Computed values

DD-r2SCANH gives C₂H₄N₂Se₂ (#14) (under 1 GPa) a calculated bandgap of 3.4 eV.

r2SCAN+D4 gives NiAs-type BaO ((101̄0) plane strained biaxially by -2%) a calculated bandgap of 2.8 eV. In the lab, unstrained BaO (Fm-3m) shows a band gap of 4.2 eV (single crystal).